INT2 for W–O cleavage by HF in the WO3 cluster model WO2(OH)-OWO2OH in aqueous solution, 2 further explicit waters, etchant at 1 mol/L, a path on which the metal first binds the new group; at this point: with the bond whole and a new group other than water on the metal / B3LYP-D4/C-PCM / W–O distance to the leaving group 1.968 angstrom / d(W–F) of the new bond 1.918 angstrom / ∠(new bond, bond to LG) 153 degrees
third transition state of the W-O cleavage reaction in the aqueous etching of WO3 by H3PO4 (modeled with the WO2(OH)-OWO2OH cluster), 1 further explicit water, etchant at 1 mol/L, a path on which the metal first binds the new group; at this point: W-O breaks / B3LYP-D4/C-PCM / W–O distance to the leaving group 3.156 angstrom / imaginary-mode frequency ν_i (magnitude) 60 cm^-1
gaseous W(O)Et4⁺, doublet, rearranged, cation of: tetraethyloxotungsten / ωB97X-D3(BJ) / d(W–O) 1.662 angstrom / shortest W–C distance 2.096 angstrom